Computed values

Within DFT-r2SCAN, a (110)-oriented intermetallic MnGa₄ surface (Im-3m, cubic) (alternative termination) is found to have a surface formation energy of 1.34 J m⁻².

The (213) surface of potassium palladium hydride (K₂PdH₄) (I4/mmm, tetragonal) was studied in r²SCAN+rVV10, where its surface formation energy equals 0.28 J m⁻².

The (110) surface of Cs2PbO2 (P21/c) was studied in r²SCAN+rVV10, where its surface formation energy equals 0.36 J m⁻².

Within r²SCAN+rVV10, the (001) surface of TaAs (I41md) is found to have a surface formation energy of 2.59 J m⁻².

Within r²SCAN+rVV10, the (100) surface of actinium iridium boride (AcIr₃B) (Pm-3m, cubic) (alternative termination) is found to have a surface formation energy of 2.09 J m⁻².

Within r²SCAN+rVV10, the (112) surface of LaSbSe (I4/mmm) is found to have a surface formation energy of 0.74 J m⁻².

The (001) surface of lanthanum rhodium germanide (LaRh₂Ge₂) (I4/mmm, tetragonal) (alternative termination) was studied in DFT-r2SCAN, where its surface formation energy equals 1.20 J m⁻².

a (11-2)-oriented BaSeS surface (P-1, triclinic) was studied in r²SCAN+rVV10, where its surface formation energy equals 0.34 J m⁻².

The (100) surface of vanadium carbide (V₈C₇) (Fm-3m, cubic) was studied in r²SCAN+rVV10, where its surface formation energy equals 1.88 J m⁻².

Within DFT-PBE, a (101)-oriented C16 Zr₂Fe surface (spin polarisation off) is found to have a surface formation energy of 1.81 J m⁻².

The (001) surface of CsPt2Au (C2/m) was studied in DFT-r2SCAN, where its surface formation energy equals 0.30 J m⁻².

The (0001) surface of Hf2NiPt5 (P-62m) (no spin) was studied in DFT-r2SCAN, where its surface formation energy equals 1.85 J m⁻².